Calculated properties

## 2H-AlN, complex of C incorporated on the N sublattice and Ga incorporated on the Al sublattice, charge +1, spin 1, about C1 symmetry, nucleus: Al with 3 N at 1.85 to 1.86 Å and 1 C at 2.09 Å, 2.09 Å from the atom with the most spin
DFT-HSE06 results
remark: the isotropic part lacks core polarization
isotropic hyperfine parameter a for ²⁷Al: -4.96 MHz
axial part b of the aluminum-27 hyperfine interaction (A∥ = A_iso + 2b): 8.42 MHz

## wurtzite ZnO(10-10), hydroxylated with 3.0 nm⁻² terminal OH, 3.0 nm⁻² bridging OH and 3.0 nm⁻² H2O, reaction O-H* + WF6 → O-WF5* + HF (first ligand exchange), surface cell area 1.34 nm²
transition-state theory on RPBE//r²SCAN+rVV10 results
remark: r2SCAN+rVV10 missed its lab check on barriers; other bonds change too
decadic logarithm of the rate per available site in 1/s, from the gas phase over the barrier, at 1 Torr and 300 °C: -3.5
decadic logarithm of the rate per available site in 1/s, from the gas phase over the barrier, at 1 Torr and 400 °C: -2.8
log10 of the rate coefficient in s⁻¹ for crossing the barrier out of the adsorbed state at 100 °C: 3.9
log10 of the rate coefficient in s⁻¹ for crossing the barrier out of the adsorbed state at 200 °C: 5.9
log10 of the rate coefficient in s⁻¹ for crossing the barrier out of the adsorbed state at 300 °C: 7.1
log10 of the rate coefficient in s⁻¹ for crossing the barrier out of the adsorbed state at 400 °C: 8.0

## non-crystalline InGaZnO4 formed by cooling at 3 kelvin per picosecond, In atom (neighbours O at 2.10, 2.13, 2.18, 2.23 and 2.39 Å; nearest metal In at 3.17 Å; 2.09 Å from the defect) at an O vacancy holding one H (charge 0; as H on metal; the missing O was bonded to 2 In and 1 Zn; nearest metals In at 1.9 Å, In at 2.1 Å, Zn at 2.1 Å, Ga at 3.3 Å and Zn at 3.4 Å)
LAK on r²SCAN geometries results
remark: a learned potential made the glass; it may ionize in a larger cell; this form is never the stable one in HSE06
spin-up minus spin-down s-electron count in the atomic PAW sphere: 0.053 electrons
p-orbital spin population in the atom's PAW sphere: 0.027 electrons
on-site d spin population (PAW sphere): 0.004 electrons

## α-Al2O3, complex of Zn incorporated on the Al sublattice and Zn incorporated on the Al sublattice, charge -1, spin 1/2, about C1 symmetry, nucleus: Al with 6 O at 1.86 to 1.97 Å, 1.86 Å from the atom with the most spin
PBEsol on HSE06 geometries results
remark: HSE06, which gave the structure, may spread the hole too far
e²qQ/h of ²⁷Al: -1.26 MHz
atomic spin population (Voronoi partitioning): -0.001 electrons

## non-crystalline In–Ga–Zn oxide with [In]:[Ga]:[Zn] = 5:1:3, In atom (bonded to 6 O; 3.01 Å from the defect) at an O vacancy with one H 2.5 Å away (charge -1; as H on metal; the missing O was bonded to 3 In and 1 Zn; the metals nearest to the vacant site are In at 1.6 Å, In at 1.8 Å, Zn at 2.7 Å, In at 2.7 Å and In at 3.3 Å)
DFT-r2SCAN results
remark: not checked against measurements; a learned potential made the glass; metals trap two of the electrons, and in HSE06 such forms are almost never as stable as charge +1; without the cell's charged background, about 0.2 eV higher per unit of positive charge; with the core hole its sign may differ
initial-state In 1s core-level binding energy shift relative to the In average in the defect-free film: -0.20 eV
In 1s binding energy shift in the initial-state approximation, relative to the same atom without the defect: 0.03 eV

## amorphous SiO2 slab bearing 4.1 OH per square nanometer of surface, band of the Si-O stretch of OH bonded to Si (mixed with the motion of the slab's own bonds; the lower in wavenumber of 2 such; 4 modes per cell) at the reacting site before the step O-H* + SiMe3(NMe2) → O-SiMe2(NMe2)* + CH4, 1.5 nm² supercell
DFT-PBEsol results
remark: not checked against measurements; one small patch, and a learned potential made the glass
infrared intensity I⊥ (per cell, field perpendicular to the surface plane): 230 km/mol

## clean Ru(0001) surface, one impact of a neutral 75 eV Ar atom, incidence along the surface normal, impact parameter 0.77 Å with respect to first-layer Ru and 1.30 Å with respect to Ru at 2.0 Å depth, surface temperature 0 K, depth counted downward from the top host atom
r²SCAN molecular dynamics results
remark: one trajectory, not a mean
ΔE_pot at 19.6 fs: 32.72 eV
ΔE_pot at 25 fs: 21.11 eV
ΔE_pot at 42.8 fs: 21.49 eV
ΔE_pot at 59.3 fs: 29.00 eV
ΔE_pot at 74.7 fs: 27.07 eV
ΔE_pot at 89.9 fs: 38.95 eV

## Ta in place of one Si atom 0.3 Å below the Si-terminated C49-TiSi2(021) surface, axes a < c < b
rev-vdW-DF2 results
remark: this method missed its lab check on pure metals; the real surface would probably be partly covered by its own adatoms
energy to replace one silicon atom with tantalum using the elemental solids as reservoirs: 2.02 eV
seg. energy (ref. like site at depth 5.1 Å, negative favors this site): -0.23 eV